Calculated properties

Compound & Symmetry & Case & Theory & Formation energy [eV] \\
\hline
Hf2Ti3Rh & R-3m & neutral Hf vacancy defect, relative to the pure elements, supercell of 24 atoms & PET-OMAD-S (machine-learned potential) & 2.93 \\
Bi3PS3 & P2_1/m & neutral P vacancy defect, relative to the pure elements, supercell of 28 atoms & PET-OMat-S (machine-learned potential) & 0.98 \\